Q: What does derived from r2SCAN and from AFQMC on cohesion (with the RPA's size correction) give for BeBCN₃ (P2₁)?
A: The volumetric cohesive energy from auxiliary-field quantum Monte Carlo is 0.770 eV/Å³.

Q: What does HSE06 give for AsTeBr (P3m1)?
A: The calculated minimum direct energy gap is 1.49 eV.

Task: estimate the r²SCAN result for NiPt₃S₄ (P4₂/m).
Answer: shear modulus 52 GPa and Young's modulus of elasticity 140 GPa

Q: What does GGA-PBE give for Sr₃Sc₄O₉ (R3)?
A: The average volume per atom is 14 Å^3/atom.

Task: estimate the r2SCAN+U result for Dy₂NiO₄ (Pbam) (remark: 4f levels left out).
Answer: calculated VBM–CBM gap 2.4 eV

Q: What does GGA-PBE give for La₂MgSn₂ (P4/mbm)?
A: The magnetic moment is 0.0 μ_B/atom.

Task: estimate the r²SCAN result for Ca₂MnSbO₆ (P2₁/m).
Answer: mass density 4.99 g cm⁻³ and formation energy with respect to competing phases 16 meV/atom

Task: estimate the GGA-PBE result for Ce2Fe15Ga2 (R-3m).
Answer: mass density 8.07 g cm⁻³, formation energy with respect to competing phases 128 meV/atom, cohesive energy 4.65 eV/atom and density of states at the Fermi energy 1.07 per eV per atom